glassy 48SnO2–37ZnO–15GeO2 (mol%) / r²SCAN+rVV10 (remark: a learned potential made the glass; this method failed its lab check; its conductivities tend to be low) / Allen-Feldman thermal conductivity at 300 K: 0.804 W/(m K) / thermal diffusivity at 300 K: 0.313 mm²/s
glassy Ge34As26Se40 / r²SCAN+rVV10 (remark: a learned potential made the glass) / harmonic heat capacity (500 K): 0.323 J/(g K) / harmonic heat capacity (600 K): 0.325 J/(g K)
glassy 65.9SiO2–17.6La2O3–16.5TiO2 (mol%) / r²SCAN+rVV10 (remark: a learned potential made the glass; this method failed its lab check; its conductivities tend to be low) / Allen-Feldman thermal conductivity (600 K): 0.820 W/(m K)
amorphous Sb24S76 / r²SCAN+rVV10 (remark: a learned potential made the glass; this method failed its lab check; its conductivities tend to be low) / Allen-Feldman thermal conductivity (600 K): 0.179 W/(m K)